Q: What does HSE03+SOC give for a Sc2HfIn(110) slab in P4/mmm, tetragonal (9.2 Å film)?
A: The calculated band gap is 0.00 eV.

Q: What does HSE06 give for a CoPt(110) slab in P4/nmm, tetragonal (7.6 Å film)?
A: The calculated band gap is 0.00 eV.
In experiments on bulk CoPt (P4/mmm), the band gap is 0 eV (metallic, no gap).

Task: estimate the r²SCAN result for a (10-10) film of CsVMo2O8 (about 15 Å thick).
Answer: calculated band gap 0.70 eV

Task: estimate the HSE12 result for a Sc2InAlN4(110) slab in P4/mmm, tetragonal (8.9 Å film).
Answer: calculated band gap 1.83 eV